We ran PBEsol on NpSi3 (space group P4/mmm) and found that its DOS within ~0.4 eV of E_F is 1.141 states/eV per atom, its Hill-averaged shear modulus G_H is 100.7 GPa, its Hill-averaged Young's modulus is 238.3 GPa, its second-order elastic constant C11 is 221.5 GPa, its second-order elastic constant C12 is 88.87 GPa and its second-order elastic constant C13 is 62.21 GPa.